{"formula": "Ba2TiMnSb4", "sg": "I-4m2", "case": "(100) surface, 11.1 Å film", "xc": "PBEsol", "remark": "doubtful", "work function [eV]": 3.41}
{"formula": "cubic RuTe2", "sg": "Pa-3, no. 205", "xc": "WC", "density of states within about 0.4 eV of the Fermi level [states/eV per atom]": 0.582}
{"formula": "Cd5S4Se", "sg": "R3m", "case": "(11-20) surface, 6.2 Å film", "xc": "r2SCAN", "ionization energy [eV]": 6.03}
{"formula": "orthorhombic ordered Mg0.25Cd0.75O", "sg": "Cmc2_1, no. 36", "xc": "r2SCAN", "density [g/cm³]": 5.862, "mean distance to the nearest neighbour [Å]": 2.078, "lattice constant a [Å]": 7.166, "lattice constant b [Å]": 12.34, "lattice constant c [Å]": 5.453, "mean distance from Cd to its 4 nearest neighbours [Å]": 2.209}